Computed values

B3LuO6 (Cc, No. 9) by PBE → E_form -2.57 eV atom⁻¹
CuNbSn (P6_3/mmc, No. 194), treated as non-magnetic by r2SCAN → E_form 0.02 eV atom⁻¹